Simulation summary

According to PBE, LiZr2S4 [C2/m] has a ΔEf of -1.62 eV per atom.
According to r²SCAN+rVV10, NbSSe [P-6m2] has an electronic DOS in a window of about ±0.2 eV centered on the Fermi energy of 0.868 states/eV per atom.